First-principles data

Formula & Space group & System & Functional & WF [eV] \\
\hline
tetragonal CaPt₂Ga₂ & P4/nmm, No. 129 & (100) facet, 8.2-Å-thick slab & DFT-r2SCAN & 3.8 \\